Crystal & Symmetry & Case & Functional & Remark & Result \\
\hline
Zr6CN4O & C2 & +3% biaxial strain in the (001) plane, other dimensions held & r²SCAN & - & mean nearest-neighbour distance 2.286 Å; minimum first-shell distance around C 2.262 Å; distance from C to its farthest first-shell neighbor 2.326 Å \\
MgZn5 & P-62m & on the lattice of AuZn5 & r²SCAN & - & mean nearest-neighbour distance 2.686 Å; ⟨d$_{NN}$⟩ (Mg site, 12-fold coordination) 2.778 Å \\
hexagonal W$_{2}$N$_{3}$ & - & uniaxial strain ∥ [0001]: +3.6%, transverse dimensions constant & r2SCAN+D3(BJ) & - & mean nearest-neighbour distance 2.046 Å; minimum first-shell distance around W 2.003 Å; distance from W to its farthest first-shell neighbor 2.217 Å \\
VPbO2 & R-3m & spins up-up-down-down & GGA-PBEsol & - & mean nearest-neighbour distance 2.139 Å \\
tetragonal Bi$_{4}$Ta$_{3}$ & I4/mmm, #139 & at the lattice parameters of Ta$_{3}$Sb$_{4}$ & r²SCAN & - & mean nearest-neighbour distance 2.905 Å; ⟨d$_{NN}$⟩ (Bi site, 14-fold coordination) 3.240 Å \\
tetragonal ordered Hf$_{0.25}$Zr$_{0.75}$O$_{2}$ & I$\bar{4}$2m, #121 & (100) in-plane biaxial strain of +1.5%, no out-of-plane cell relaxation & r²SCAN & - & mean nearest-neighbour distance 2.065 Å; minimum first-shell distance around O 2.047 Å; distance from O to its farthest first-shell neighbor 2.091 Å \\
MoIr3 & P63/mmc & -1.5% biaxial strain in the (0001) plane, other dimensions held & r²SCAN & - & mean nearest-neighbour distance 2.699 Å; minimum first-shell distance around Mo 2.701 Å; distance from Mo to its farthest first-shell neighbor 2.715 Å \\
SnZrO3 & P4mm & -0.5% uniaxial strain along [110] & r²SCAN & doubtful & mean nearest-neighbour distance 2.096 Å \\
KScC2O6 & R-3 & on the lattice of KTlC2O6 & r²SCAN & - & mean nearest-neighbour distance 1.533 Å; ⟨d$_{NN}$⟩ (Sc site, 6-fold coordination) 2.115 Å \\
orthorhombic Ga$_{4}$Zn$_{2}$YCa & Amm2, #38 & at the lattice parameters of CaYAu$_{2}$Ga$_{4}$ & r²SCAN & - & mean nearest-neighbour distance 2.717 Å; ⟨d$_{NN}$⟩ (Zn site, 9-fold coordination) 2.843 Å \\
orthorhombic PtSi$_{2}$ & Pnnm, #58 & at the lattice parameters of PtGe$_{2}$ & r²SCAN & - & mean nearest-neighbour distance 2.481 Å; ⟨d$_{NN}$⟩ (Si site, 4-fold coordination) 2.519 Å \\
alpha-nitrogen (N) & - & under an applied pressure of 1.5 GPa & HSE06+D3 & - & mean nearest-neighbour distance 1.101 Å; minimum first-shell distance around N 1.101 Å; distance from N to its farthest first-shell neighbor 1.101 Å \\
tetragonal BiCuAg & I4/mmm, #139 & at the lattice parameters of AgCuSn & r²SCAN & - & mean nearest-neighbour distance 2.682 Å; ⟨d$_{NN}$⟩ (Bi site, 9-fold coordination) 2.896 Å \\
orthorhombic Al$_{2}$In$_{3}$N$_{4}$As & Imm2, #44 & (001) in-plane biaxial strain of +1.6%, no out-of-plane cell relaxation & r²SCAN & - & mean nearest-neighbour distance 2.100 Å; minimum first-shell distance around In 2.174 Å; distance from In to its farthest first-shell neighbor 2.229 Å \\
monoclinic Cr$_{2}$InNaO$_{8}$ & C2/m, #12 & at the lattice parameters of NaGaCr$_{2}$O$_{8}$ & HSE06 & - & mean nearest-neighbour distance 1.718 Å; ⟨d$_{NN}$⟩ (In site, 6-fold coordination) 2.128 Å \\
cubic SmIr$_3$B & No. 221 & +1.5% equibiaxial strain in (001), other strain components zero & GGA-PBEsol & - & mean nearest-neighbour distance 2.296 Å; minimum first-shell distance around B 2.104 Å; distance from B to its farthest first-shell neighbor 2.136 Å \\
wolframite InTaO4 & P2/c & +1.5% shear strain between [100] and [010] & r²SCAN & - & mean nearest-neighbour distance 1.965 Å; minimum first-shell distance around Ta 1.893 Å; distance from Ta to its farthest first-shell neighbor 2.146 Å \\
Au2HgSnSSe3 & Cm & - & GGA-PBEsol & doubtful & mean nearest-neighbour distance 2.488 Å \\
orthorhombic Al$_{2}$Rh$_{3}$Ni$_{3}$ & Pmmm, #47 & at the lattice parameters of Pt$_{3}$Rh$_{3}$Al$_{2}$ & r²SCAN & - & mean nearest-neighbour distance 2.677 Å; ⟨d$_{NN}$⟩ (Ni site, 12-fold coordination) 2.713 Å \\
trigonal Mo$_{3}$TiSe$_{2}$Te$_{6}$ & P3m1, #156 & at the lattice parameters of ZrMo$_{3}$Se$_{2}$Te$_{6}$ & r2SCAN+rVV10 & - & mean nearest-neighbour distance 2.683 Å; ⟨d$_{NN}$⟩ (Ti site, 6-fold coordination) 2.673 Å \\
triclinic Pb$_{3}$MgTeSe$_{3}$ & P1, #1 & at the lattice parameters of MgCd$_{3}$TeSe$_{3}$ & GGA-PBEsol & - & mean nearest-neighbour distance 2.742 Å; ⟨d$_{NN}$⟩ (Pb site, 4-fold coordination) 2.943 Å \\
monoclinic SnZrSSe$_{3}$ & Cm, #8 & (100) in-plane biaxial strain of +1.6%, no out-of-plane cell relaxation & r2SCAN+D3(BJ) & - & mean nearest-neighbour distance 2.630 Å; minimum first-shell distance around Sn 2.637 Å; distance from Sn to its farthest first-shell neighbor 2.791 Å \\
Sn3SeTe2 & P-3m1 & on the lattice of Ge3SeTe2 & r²SCAN & - & mean nearest-neighbour distance 2.903 Å; ⟨d$_{NN}$⟩ (Sn site, 6-fold coordination) 2.927 Å \\
tetragonal Ni$_{2}$Ca$_{2}$O$_{5}$ & P4/mmm, #123 & (110) in-plane biaxial strain of +3.6%, no out-of-plane cell relaxation & r²SCAN & - & mean nearest-neighbour distance 2.036 Å; minimum first-shell distance around Ni 1.893 Å; distance from Ni to its farthest first-shell neighbor 1.910 Å \\